crystal	symmetry	method	remark	energy of mixing from YRhZn4 and YRhCd4 in the F-43m structure [meV/atom]
rhombohedral YRhZnCd3	R3m, No. 160	hybrid DFT (HSE06)	doubtful: it includes the strain energy of another functional's geometry	23.49